First-principles data

r2SCAN+rVV10 run on F-covered Re(0001) (8.6 F atoms per nm² on the terrace), etch step *ReO3 + *F → ReO3F(g) (the Re is an adatom, and takes F from the terrace), simulation cell with a 1.05 nm² cross-section parallel to the surface (remark: other bonds change too) finished: Re-F distance at the transition state (a bond that the reaction forms) = 2.41 Å, Re-F distance at the transition state (a bond that the reaction breaks, shorter of two) = 2.72 Å, Re-F distance at the transition state (a bond that the reaction breaks, longer of two) = 2.83 Å, lower bound on the transition state's imaginary frequency = 204 cm-1